HfZr₂S₆ (space group I4/mmm)
functional: DFT-PBEsol
volume per atom: 19.6 Å^3/atom